amorphous phase of In-Ga-Zn-O with 2:3:1 cation stoichiometry, In atom (bonded to 5 O; 3.35 Å from the defect) at an O vacancy (charge 0; the missing O was bonded to 1 In, 1 Ga and 1 Zn; nearest metals Ga at 1.4 Å, Zn at 2.0 Å, In at 2.0 Å, In at 3.3 Å and Zn at 3.4 Å); r²SCAN (remark: not checked against measurements; a learned potential made the glass; with the core hole its sign may differ); In 1s binding energy shift in the initial-state approximation, relative to the In mean in the pristine film -0.06 eV; In 1s binding energy shift without final-state effects, relative to the same atom in the absence of the defect 0.02 eV